First-principles data

* methylated amorphous SiO2 with 2.8 Si-CH3/nm² and 1.4 OH/nm² (model of SiOCH), MoO2Cl2 adsorbed on a full inhibitor layer of trimethoxy(propyl)silane (bound by Si(nPr)(OMe)3 + H* → SiC5H13O2* + CH4O; 0.7 per nm²), 10 Pa gas pressure, 1.45 nm² cell: transition-state theory on rev-vdW-DF2//r2SCAN+rVV10 (remark: not checked against measurements; one patch of a glass that a learned potential made; the slab may have a lower form; with estimated vibrations) log10 of the equilibrium fractional coverage by the intact molecule at 400 °C, ignoring reactions -11.0
* W(110) (clean surface), HfCl4 adsorbed on a full inhibitor layer of N,N-dimethylaniline (bound by PhNMe2 → C8H10N* + ½ H2; 2.0 per nm²), 10 Pa gas pressure, 1.48 nm² cell: transition-state theory on optB88-vdW//r2SCAN+rVV10 (remark: not checked against measurements; with estimated vibrations) log10 of the equilibrium fractional coverage by the intact molecule at 250 °C, ignoring reactions -5.3
* Ru(0001) (clean surface), bis(2,4-dimethylpentadienyl)ruthenium adsorbed on a full inhibitor layer of aniline (bound by aniline → C6H6N* + ½ H2; 1.9 per nm²), 10 Pa gas pressure, 1.57 nm² cell: transition-state theory on optB88-vdW//r2SCAN+rVV10 (remark: not checked against measurements; with estimated vibrations) log10 of the equilibrium fractional coverage by the intact molecule at 250 °C, ignoring reactions -4.6